Calculated properties

ilmenite-type magnesium metagermanate (11-20) surface in R-3, 7.4 Å film by SevenNet-l3i5 (machine-learned potential) => surface energy 1.27 J/m²
thortveitite-type indium disilicate (110) surface, 15.6 Å film by MACE-MPA-0+D3(BJ) (machine-learned potential) => surface energy 1.05 J/m²